Simulation summary

According to r2SCAN+rVV10, Cu<sub>8</sub>Cd<sub>4</sub>Sn<sub>3</sub>TaTe<sub>8</sub>Se<sub>8</sub> [#44] has a formation energy of -0.30 eV per atom. At the TASK level, Tb(SO<sub>3</sub>)F [#11] (remark: 4f levels left out) shows a calculated excess of the least direct gap over the band gap in TASK of 0.02 eV.